{"compound": "the gas-phase reaction Hf(MeCp)2(CH3)2 + SiF(OH)(OSiH3)2 → Hf(OSiF(OSiH3)2)(MeCp)2(CH3) + CH4", "system": "second reactant: a molecular model of a silanol beside a fluoride; surface modeled: silica", "method": "transition-state theory with Eckart tunneling on r2SCAN-D4//ωB97X-D3(BJ)", "remark": "not checked against measurements; overstated, as the saddle lies below the reactants", "log10 of the rate constant in cm³ molecule⁻¹ s⁻¹ (100 °C, high-pressure limit)": -18.4, "log10 of the rate constant in cm³ molecule⁻¹ s⁻¹ (200 °C, high-pressure limit)": -18.3, "log10 of the rate constant in cm³ molecule⁻¹ s⁻¹ (300 °C, high-pressure limit)": -18.3, "log10 of the rate constant in cm³ molecule⁻¹ s⁻¹ (400 °C, high-pressure limit)": -18.2}
{"compound": "an O vacancy near the interface of Al2O3 on 4H-SiC(0001)", "system": "3.4 Å into the amorphous Al2O3 from interface 1, the Si face, (0001), of 4H-SiC against Al2O3, total charge +1, reaction: H in the O vacancy → the vacancy + H on a nearby anion", "method": "HISS", "remark": "one path at one site in one model; may include a change elsewhere in the stack; the products have a lower arrangement; not checked against measurements", "reaction energy (final less initial state) [eV]": 1.56}
{"compound": "homogeneous gas reaction in which SiHBr₃ and SiH₄ swap ligands to yield SiH₂Br₂ and SiH₃Br", "method": "ωB97X-D3(BJ)", "Si-Br distance (reacting bond in the first reactant) [Å]": 2.19, "Si-Br Mayer bond order (reacting bond in the first reactant)": 1.22, "Hirshfeld charge on the Si in the first reactant [e]": 0.28, "Si-H distance (reacting bond in the second reactant) [Å]": 1.48, "Si-H Mayer bond order (reacting bond in the second reactant)": 0.96, "Hirshfeld charge on the Si in the second reactant [e]": 0.29}
{"compound": "oxygen vacancy in amorphous In–Ga–Sn–O (In:Ga:Sn = 1:1:1)", "system": "Fermi level at the conduction band minimum, against ½O2", "method": "HISS", "remark": "a learned potential made the glass; not checked against measurements", "standard deviation over sites of the formation energy (charge +2) [eV]": 0.75}
{"compound": "GaAs (110) surface, bare before adsorption, with 5.9 × 10¹⁴ Br atoms/cm² adsorbed", "system": "1.35 nm² cell", "method": "r2SCAN+rVV10", "remark": "a rebuilt layer, which a real surface needn't reach; this method missed its lab check on level shifts", "highest occupied level of the slab's upper half (relative to vacuum) [eV]": -6.34, "lowest unoccupied level of the slab's upper half (relative to vacuum) [eV]": -4.79}
{"compound": "InP (indium monophosphide)", "system": "V_In-Si_In, charge -1, C1 symmetry, local vibrational mode: the 7th highest of 7, in a phonon gap", "method": "DFT (r2SCAN)", "share of the mode's kinetic energy (on the defect's Si)": 0.27, "share of the mode's kinetic energy (on a P 2.34 Å from the defect's Si, the higher in share of 2 such)": 0.26, "share of the mode's kinetic energy (on a P 2.32 Å from the defect's Si)": 0.09, "share of the mode's kinetic energy (on a P 2.34 Å from the defect's Si, the lower in share of 2 such)": 0.04, "share of the mode's kinetic energy (on a P 2.25 Å from the defect's Si)": 0.03, "angle of the motion from a ⟨111⟩ direction (for the defect's Si) [degrees]": 6}
{"compound": "InGaZnO₄ (indium gallium zinc oxide)", "space_group": "P2/m, #10", "system": "V_In-Si_Ga, with its cations ordered, on the In site with 6 O neighbours at a mean 2.19 Å, net spin 2 μB at charge +2 and 1 μB at charge +1", "method": "hybrid DFT (HSE06)", "remark": "the same atoms are lower as another defect", "mass-weighted displacement ΔQ between the charge states (+2/+1) [amu^½ Å]": 3.01, "largest displacement of an atom between the charge states (+2/+1) [Å]": 0.19}
{"compound": "ordered Hf₀.₅Zr₀.₅O₂", "space_group": "Pc, #7", "system": "Si_Hf-Mg_Hf, polar orthorhombic phase, Hf and Zr in alternate (001) planes, charge -1, spin 1/2, about C1 symmetry, nucleus: Mg with 6 O at 2.02 to 2.42 Å, part of the defect, 5.24 Å from the atom with the most spin", "method": "PBEsol on HSE06 geometries", "remark": "this charge is never the stable one; the isotropic part lacks core polarization", "isotropic ²⁵Mg hyperfine coupling a [MHz]": 0.12, "axial ²⁵Mg hyperfine coupling b (A∥ = a + 2b) [MHz]": -0.04}
{"compound": "Si₂N₂O (disilicon dinitride oxide)", "space_group": "Cmc2₁, #36", "system": "sinoite structure, axes c < b < a, in shear on (001) along [110], other stresses relaxed", "method": "RPBE", "remark": "not checked against measurements", "engineering shear strain at the peak stress [%]": 29.5}
{"compound": "α-cristobalite SiO2(101) with 2.4 OSiMe3 and 2.4 OH per nm²", "system": "C atom (in a molecule with no bond to the surface; bonded to 3 H and C; C-C 1.54 Å; one of 5 alike) of intact adsorbed 2,2,6,6-tetramethyl-3,5-heptanedione (enol), coverage 0.61 per nm²", "method": "r2SCAN ΔSCF on r2SCAN+rVV10 geometries", "remark": "its lab check passed, but had no case like this; one of several forms of this termination", "core-level C 1s binding energy (from the vacuum level of the adsorbate-free surface, calibrated to one measured line) [eV]": 290.16}
{"compound": "Si0.5Ge0.5(100)-(2×1), with one H on each dimer atom", "system": "etch step H2O2(g) → H2O (near the surface, with no covalent bond to it) + O (on a further Ge and its neighbour Ge), with the surface's Ge-Ge and Ge-Ge parted (the first reaction of H2O2 near the Ge-Ge back bond of (*Ge)(*Si)(*SiH)GeH), near the site: one Ge that starts bonded to Si at 2.38, Ge at 2.44, Ge at 2.44 and Ge at 2.46 Å, 1.22 nm² cell", "method": "rev-vdW-DF2//r2SCAN+rVV10", "remark": "not checked against measurements; one random arrangement of the alloy", "adsorption energy before reaction (negative if bound) [eV]": -0.27, "reaction energy (from the separated reactants to the product) [eV]": -1.64}
{"compound": "diffusion of the pair of substitutional S and a vacancy on Si sites along the (101) twin boundary in C54 TiSi2", "system": "with a the shortest axis and c the longest", "method": "DFT-PBEsol", "remark": "not checked against measurements", "migration barrier (along [010]) [eV]": 2.21, "migration barrier (along [-101]) [eV]": 2.14, "migration barrier in the easiest direction minus the bulk's [eV]": 1.15, "migration barrier in the easiest direction minus the bulk's, plus the segregation energy [eV]": -0.07}